1. AlAuBe2Hg2Te6 (C2, No. 5): r2SCAN+rVV10 density 6.88 g/cc, energy above the convex hull of competing phases 43 meV atom⁻¹, cohesive energy 2.94 eV per atom
2. Cd2SiS4 (Pnma): r2SCAN+rVV10 density 4.15 g/cc, energy above the convex hull of competing phases 16 meV atom⁻¹, cohesive energy 3.59 eV per atom
3. Zn3CaSrSe5 (P2_13, No. 198): r2SCAN+rVV10 density 4.69 g/cc, cohesive energy 3.50 eV per atom
4. V2SrRb2O6 (I4/mmm, No. 139): DFT (r2SCAN) density 4.62 g/cc, energy above the convex hull of competing phases 140 meV atom⁻¹, cohesive energy 5.22 eV per atom